Calculated properties

In7N2P4As in R3m, #160, -1.5% uniaxial strain along [11-20] by r²SCAN => V/N 22.9 Å³ per atom